Simulation summary

compound; symmetry; case; theory; remark; largest spin moment on one atom [μB]
tetragonal WO₃; P4/ncc; substitutional Ni impurity at the W site (NiW), doped with 12.5% nickel; DFT-PBEsol; doubtful: the cells may differ in a second way, such as a distortion that only some of them made, so their differences needn't come from the stated change; 0.762
Na2AgCl3; I4/mmm; neutral Na vacancy, 30-atom cell; DFT-r2SCAN; -; 0.131